Calculated properties

We ran r²SCAN + spin-orbit coupling on holes in ZnTe (P6_422, no. 181) (remark: The undoped crystal's own electrons and holes change the coefficient by 10 μV/K or more up to 10¹⁸ per cm³ at 900 K, and the second set's often at heavier doping and lower temperature too. Those values hang on the gap, and on giving electrons and holes the same relaxation time. r2SCAN usually makes a gap too narrow. HSE06 gives these bands a gap of 1.28 eV) and found that its Seebeck coefficient α for a doping density of 1e+21/cm³ at 600 K is 40 uV/K.
When electrons in CaCl2-type CaBr2 is calculated with HSE06 + spin-orbit coupling, the Seebeck coefficient α for a doping density of 1e+18/cm³ at 600 K is -591 uV/K, the Seebeck coefficient α for a doping density of 1e+19/cm³ at 600 K is -395 uV/K, the Seebeck coefficient α for a doping density of 1e+20/cm³ at 600 K is -210 uV/K and the Seebeck coefficient α for a doping density of 1e+21/cm³ at 600 K is -96 uV/K.
We ran HSE06 + spin-orbit coupling on electrons in β-InSe and found that its Seebeck coefficient α for a doping density of 1e+20/cm³ at 600 K is -53 uV/K.
We ran HSE06 + spin-orbit coupling on holes in Bi2Se2S (R-3m) and found that its Seebeck coefficient α for a doping density of 1e+18/cm³ at 600 K is 31 uV/K.
When electrons in TlBe2F5 (C2/c, no. 15) is calculated with r²SCAN + spin-orbit coupling, the Seebeck coefficient α for a doping density of 1e+21/cm³ at 600 K is -48 uV/K.
When holes in Sb2O5 (C2/c) is calculated with HSE06 + spin-orbit coupling, the Seebeck coefficient α for a doping density of 1e+18/cm³ at 600 K is 824 uV/K, the Seebeck coefficient α for a doping density of 1e+19/cm³ at 600 K is 626 uV/K, the Seebeck coefficient α for a doping density of 1e+20/cm³ at 600 K is 429 uV/K and the Seebeck coefficient α for a doping density of 1e+21/cm³ at 600 K is 240 uV/K.
We ran r²SCAN + spin-orbit coupling on electrons in nevskite (BiSe) (remark: The undoped crystal's own electrons and holes change the coefficient by 10 μV/K or more up to 10²⁰ per cm³ at 300 K, up to 10²⁰ at 600 K and up to 10²⁰ at 900 K, and the second set's often at heavier doping and lower temperature too. Those values hang on the overlap, and on giving electrons and holes the same relaxation time. r2SCAN can close a real gap. HSE06 gives these bands no gap) and found that its Seebeck coefficient α for a doping density of 1e+21/cm³ at 600 K is -47 uV/K.
We ran HSE06 + spin-orbit coupling on holes in Ba4InSbO8 (Cmmm, no. 65) and found that its Seebeck coefficient α for a doping density of 1e+18/cm³ at 600 K is 741 uV/K, its Seebeck coefficient α for a doping density of 1e+19/cm³ at 600 K is 543 uV/K, its Seebeck coefficient α for a doping density of 1e+20/cm³ at 600 K is 346 uV/K and its Seebeck coefficient α for a doping density of 1e+21/cm³ at 600 K is 164 uV/K.
When holes in 33R-SiC is calculated with r²SCAN + spin-orbit coupling, the Seebeck coefficient α for a doping density of 1e+18/cm³ at 600 K is 694 uV/K, the Seebeck coefficient α for a doping density of 1e+19/cm³ at 600 K is 496 uV/K and the Seebeck coefficient α for a doping density of 1e+20/cm³ at 600 K is 300 uV/K.
When electrons in fibrous red P is calculated with HSE06 + spin-orbit coupling, the Seebeck coefficient α for a doping density of 1e+21/cm³ at 600 K is -118 uV/K.
We ran HSE06 + spin-orbit coupling on electrons in Ca3(BO3)P (P6_3/mmc, no. 194) and found that its Seebeck coefficient α for a doping density of 1e+18/cm³ at 600 K is -524 uV/K, its Seebeck coefficient α for a doping density of 1e+19/cm³ at 600 K is -336 uV/K, its Seebeck coefficient α for a doping density of 1e+20/cm³ at 600 K is -203 uV/K and its Seebeck coefficient α for a doping density of 1e+21/cm³ at 600 K is -111 uV/K.
When holes in Ca2SnO4 (Cmce, no. 64) is calculated with HSE06 + spin-orbit coupling, the Seebeck coefficient α for a doping density of 1e+18/cm³ at 600 K is 835 uV/K, the Seebeck coefficient α for a doping density of 1e+19/cm³ at 600 K is 637 uV/K, the Seebeck coefficient α for a doping density of 1e+20/cm³ at 600 K is 439 uV/K and the Seebeck coefficient α for a doping density of 1e+21/cm³ at 600 K is 246 uV/K.
We ran HSE06 + spin-orbit coupling on electrons in double perovskite Cs2NaLaCl6 and found that its Seebeck coefficient α for a doping density of 1e+18/cm³ at 600 K is -724 uV/K, its Seebeck coefficient α for a doping density of 1e+19/cm³ at 600 K is -526 uV/K, its Seebeck coefficient α for a doping density of 1e+20/cm³ at 600 K is -330 uV/K and its Seebeck coefficient α for a doping density of 1e+21/cm³ at 600 K is -153 uV/K.
When electrons in CaB12H12 (C2/c, no. 15) is calculated with HSE06 + spin-orbit coupling, the Seebeck coefficient α for a doping density of 1e+21/cm³ at 600 K is -50 uV/K.
When electrons in CuScOSe (P4/nmm, no. 129) is calculated with HSE06 + spin-orbit coupling, the Seebeck coefficient α for a doping density of 1e+18/cm³ at 600 K is -748 uV/K, the Seebeck coefficient α for a doping density of 1e+19/cm³ at 600 K is -549 uV/K, the Seebeck coefficient α for a doping density of 1e+20/cm³ at 600 K is -352 uV/K and the Seebeck coefficient α for a doping density of 1e+21/cm³ at 600 K is -163 uV/K.
When holes in Ca12Al14O33 (I-4, no. 82) is calculated with r²SCAN + spin-orbit coupling (remark: The holes are so heavy that they may hop rather than move in bands, which the calculation assumes), the Seebeck coefficient α for a doping density of 1e+21/cm³ at 600 K is 114 uV/K.
When holes in Ge3As2Te6 (R3m) is calculated with r²SCAN + spin-orbit coupling (remark: The undoped crystal's own electrons and holes change the coefficient by 10 μV/K or more up to 10²⁰ per cm³ at 300 K, up to 10²⁰ at 600 K and up to 10²⁰ at 900 K, and the second set's often at heavier doping and lower temperature too. Those values hang on the overlap, and on giving electrons and holes the same relaxation time. r2SCAN can close a real gap. HSE06 gives these bands no gap), the Seebeck coefficient α for a doping density of 1e+21/cm³ at 600 K is 32 uV/K.
When holes in Zn4B6O12Se (I-43m, no. 217) is calculated with HSE06 + spin-orbit coupling, the Seebeck coefficient α for a doping density of 1e+18/cm³ at 600 K is 819 uV/K, the Seebeck coefficient α for a doping density of 1e+19/cm³ at 600 K is 621 uV/K, the Seebeck coefficient α for a doping density of 1e+20/cm³ at 600 K is 423 uV/K and the Seebeck coefficient α for a doping density of 1e+21/cm³ at 600 K is 228 uV/K.
We ran HSE06 + spin-orbit coupling on electrons in ZnO (P63mc) and found that its Seebeck coefficient α for a doping density of 1e+18/cm³ at 600 K is -405 uV/K.
When electrons in LaScTeO6 (P-31c, no. 163) is calculated with HSE06 + spin-orbit coupling, the Seebeck coefficient α for a doping density of 1e+18/cm³ at 600 K is -651 uV/K, the Seebeck coefficient α for a doping density of 1e+19/cm³ at 600 K is -455 uV/K, the Seebeck coefficient α for a doping density of 1e+20/cm³ at 600 K is -273 uV/K and the Seebeck coefficient α for a doping density of 1e+21/cm³ at 600 K is -134 uV/K.
We ran HSE06 + spin-orbit coupling on holes in Ba3ScTe5 (P6_3/mcm, no. 193) and found that its Seebeck coefficient α for a doping density of 1e+20/cm³ at 600 K is 1 uV/K.
We ran HSE06 + spin-orbit coupling on electrons in Li8Pb3 (R-3m, no. 166) and found that its Seebeck coefficient α for a doping density of 1e+21/cm³ at 600 K is 4 uV/K.
We ran HSE06 + spin-orbit coupling on holes in Cu2ZnO4 (I4_1/amd, no. 141) and found that its Seebeck coefficient α for a doping density of 1e+18/cm³ at 600 K is 859 uV/K, its Seebeck coefficient α for a doping density of 1e+19/cm³ at 600 K is 660 uV/K, its Seebeck coefficient α for a doping density of 1e+20/cm³ at 600 K is 462 uV/K and its Seebeck coefficient α for a doping density of 1e+21/cm³ at 600 K is 262 uV/K.
We ran HSE06 + spin-orbit coupling on holes in tetragonal CdP2 and found that its Seebeck coefficient α for a doping density of 1e+18/cm³ at 600 K is 700 uV/K, its Seebeck coefficient α for a doping density of 1e+19/cm³ at 600 K is 502 uV/K, its Seebeck coefficient α for a doping density of 1e+20/cm³ at 600 K is 306 uV/K and its Seebeck coefficient α for a doping density of 1e+21/cm³ at 600 K is 127 uV/K.